Computed values

Formula	Space group	Theory	Remark	Result
Te12 Th7	P-6	r²SCAN+rVV10	with most of the surface rearranged	Wulff shape elongation 1.39; equilibrium morphology flatness 1; fraction of the Wulff shape covered by the predominant {hkl} family 58 %; Wulff-shape surface energy Σγ_hkl A_hkl/ΣA_hkl 0.71 J m⁻²; 5 nm particle formation energy -1.284 eV per atom; sphericity (Wulff construction) 0.93
As1 Sc4 Se2	Cmcm	r2SCAN	-	Wulff shape elongation 1.02; equilibrium morphology flatness 1.04; fraction of the Wulff shape covered by the predominant {hkl} family 37 %; Wulff-shape surface energy Σγ_hkl A_hkl/ΣA_hkl 0.802 J m⁻²; 5 nm particle formation energy -1.310 eV per atom; sphericity (Wulff construction) 0.91
CrB-type YGe	Cmcm	r²SCAN+rVV10	-	Wulff shape elongation 1.05; equilibrium morphology flatness 1.1; fraction of the Wulff shape covered by the predominant {hkl} family 60 %; Wulff-shape surface energy Σγ_hkl A_hkl/ΣA_hkl 1.229 J m⁻²; 5 nm particle formation energy -0.776 eV per atom
B1 Cl5 Y4	C2/m	r²SCAN+rVV10	-	Wulff shape elongation 2.35; equilibrium morphology flatness 1.269; fraction of the Wulff shape covered by the predominant {hkl} family 43 %; Wulff-shape surface energy Σγ_hkl A_hkl/ΣA_hkl 0.41 J m⁻²; 5 nm particle formation energy -1.912 eV per atom; sphericity (Wulff construction) 0.78
TlAgTe	Pnma	r²SCAN+rVV10	-	Wulff shape elongation 1.02; equilibrium morphology flatness 1.102; fraction of the Wulff shape covered by the predominant {hkl} family 21 %; Wulff-shape surface energy Σγ_hkl A_hkl/ΣA_hkl 0.43 J m⁻²; 5 nm particle formation energy -0.150 eV per atom; sphericity (Wulff construction) 0.97
Ag7 Y2	Cmcm	r2SCAN	-	Wulff shape elongation 1; equilibrium morphology flatness 1.035; fraction of the Wulff shape covered by the predominant {hkl} family 26 %; Wulff-shape surface energy Σγ_hkl A_hkl/ΣA_hkl 1.06 J m⁻²; 5 nm particle formation energy -0.053 eV per atom; sphericity (Wulff construction) 0.97
Li1 Rh1 Sn4	I4/mcm	r²SCAN+rVV10	-	Wulff shape elongation 1; equilibrium morphology flatness 1.27; fraction of the Wulff shape covered by the predominant {hkl} family 20 %; Wulff-shape surface energy Σγ_hkl A_hkl/ΣA_hkl 0.82 J m⁻²; 5 nm particle formation energy -0.224 eV per atom; sphericity (Wulff construction) 0.96
N2 Ti1 Zr1	R-3m	r2SCAN	-	Wulff shape elongation 1; equilibrium morphology flatness 1.005; fraction of the Wulff shape covered by the predominant {hkl} family 100 %; Wulff-shape surface energy Σγ_hkl A_hkl/ΣA_hkl 1.50 J m⁻²; 5 nm particle formation energy -1.738 eV per atom; sphericity (Wulff construction) 0.81
Al1 In1 O2	R-3m	r2SCAN	-	Wulff shape elongation 1; equilibrium morphology flatness 2.08; fraction of the Wulff shape covered by the predominant {hkl} family 38 %; Wulff-shape surface energy Σγ_hkl A_hkl/ΣA_hkl 0.872 J m⁻²; 5 nm particle formation energy -2.296 eV per atom; sphericity (Wulff construction) 0.83
O12 Sn1 V6	R-3	r2SCAN	-	Wulff shape elongation 1; equilibrium morphology flatness 1.03; Wulff-shape surface energy Σγ_hkl A_hkl/ΣA_hkl 0.933 J m⁻²; 5 nm particle formation energy -2.401 eV per atom
Sn4 Ti6 Zr1	R-3m	r²SCAN+rVV10	-	Wulff shape elongation 1.01; equilibrium morphology flatness 1; fraction of the Wulff shape covered by the predominant {hkl} family 22 %; Wulff-shape surface energy Σγ_hkl A_hkl/ΣA_hkl 1.71 J m⁻²; 5 nm particle formation energy -0.219 eV per atom; sphericity (Wulff construction) 0.95
AlGeSe3	P-31m	r²SCAN+rVV10	-	Wulff shape elongation 1; equilibrium morphology flatness 3.45; fraction of the Wulff shape covered by the predominant {hkl} family 58 %; Wulff-shape surface energy Σγ_hkl A_hkl/ΣA_hkl 0.27 J m⁻²; 5 nm particle formation energy -0.557 eV per atom; sphericity (Wulff construction) 0.73
Ta3Au2N	P4132	r2SCAN	-	Wulff shape elongation 1; equilibrium morphology flatness 1; Wulff-shape surface energy Σγ_hkl A_hkl/ΣA_hkl 2.19 J m⁻²; 5 nm particle formation energy -0.288 eV per atom; sphericity (Wulff construction) 0.98
B1 Hf3 N2	Immm	r2SCAN	-	Wulff shape elongation 1.01; equilibrium morphology flatness 1.01; Wulff-shape surface energy Σγ_hkl A_hkl/ΣA_hkl 1.67 J m⁻²; 5 nm particle formation energy -1.379 eV per atom; sphericity (Wulff construction) 0.81
Pb3 Y5	P6_3/mcm	r2SCAN	-	Wulff shape elongation 1; equilibrium morphology flatness 1.19; fraction of the Wulff shape covered by the predominant {hkl} family 37 %; Wulff-shape surface energy Σγ_hkl A_hkl/ΣA_hkl 1.05 J m⁻²; 5 nm particle formation energy -0.504 eV per atom; sphericity (Wulff construction) 0.96
AlB2 (aluminum diboride)	P6/mmm	r2SCAN	-	Wulff shape elongation 1; equilibrium morphology flatness 1.56; fraction of the Wulff shape covered by the predominant {hkl} family 44 %; Wulff-shape surface energy Σγ_hkl A_hkl/ΣA_hkl 1.453 J m⁻²; 5 nm particle formation energy 0.055 eV per atom; sphericity (Wulff construction) 0.92
NbH (niobium monohydride)	Cmme	r2SCAN	with most of the surface rearranged	Wulff shape elongation 1.03; equilibrium morphology flatness 1.03; fraction of the Wulff shape covered by the predominant {hkl} family 50 %; Wulff-shape surface energy Σγ_hkl A_hkl/ΣA_hkl 1.74 J m⁻²; 5 nm particle formation energy -0.061 eV per atom; sphericity (Wulff construction) 0.93
Li2 Ni1 O3	C2/m	r²SCAN+U	-	Wulff shape elongation 1.04; equilibrium morphology flatness 1.159; fraction of the Wulff shape covered by the predominant {hkl} family 50 %; Wulff-shape surface energy Σγ_hkl A_hkl/ΣA_hkl 1.26 J m⁻²; 5 nm particle formation energy -1.518 eV per atom
chalcopyrite ZnSnP2	I-42d	r²SCAN+rVV10	-	Wulff shape elongation 1.08; equilibrium morphology flatness 1; fraction of the Wulff shape covered by the predominant {hkl} family 34 %; Wulff-shape surface energy Σγ_hkl A_hkl/ΣA_hkl 1.00 J m⁻²; 5 nm particle formation energy -0.093 eV per atom; sphericity (Wulff construction) 0.97
Al2 Se2 Sr1 Te2	Cccm	r²SCAN+rVV10	-	Wulff shape elongation 1.78; equilibrium morphology flatness 1.086; fraction of the Wulff shape covered by the predominant {hkl} family 55 %; Wulff-shape surface energy Σγ_hkl A_hkl/ΣA_hkl 0.38 J m⁻²; 5 nm particle formation energy -1.108 eV per atom; sphericity (Wulff construction) 0.86
Cu1 Na1 Pt1	Imma	r²SCAN+rVV10	-	Wulff shape elongation 1.09; equilibrium morphology flatness 1.04; fraction of the Wulff shape covered by the predominant {hkl} family 32 %; Wulff-shape surface energy Σγ_hkl A_hkl/ΣA_hkl 1.34 J m⁻²; 5 nm particle formation energy -0.042 eV per atom; sphericity (Wulff construction) 0.95
W3B2	P4/mbm	r2SCAN	-	Wulff shape elongation 1; equilibrium morphology flatness 1.06; Wulff-shape surface energy Σγ_hkl A_hkl/ΣA_hkl 2.957 J m⁻²; 5 nm particle formation energy -0.013 eV per atom; sphericity (Wulff construction) 0.95
1T-zirconium diselenide	-	r²SCAN+D4	-	Wulff shape elongation 1; equilibrium morphology flatness 4.9; fraction of the Wulff shape covered by the predominant {hkl} family 67 %; Wulff-shape surface energy Σγ_hkl A_hkl/ΣA_hkl 0.27 J m⁻²; 5 nm particle formation energy -1.494 eV per atom; sphericity (Wulff construction) 0.63
Bi1 Ca1 O6 Sr1 Y1	P-1	r²SCAN+rVV10	-	Wulff shape elongation 1.04; equilibrium morphology flatness 1.05; fraction of the Wulff shape covered by the predominant {hkl} family 15 %; Wulff-shape surface energy Σγ_hkl A_hkl/ΣA_hkl 1.36 J m⁻²; 5 nm particle formation energy -2.574 eV per atom; sphericity (Wulff construction) 0.93